According to r2SCAN, cubic AlMo6Ge [#200] (remark: doubtful) has a mixing energy relative to Mo3Ge and Mo3Al in the Pm-3n structure of -14.15 meV/atom.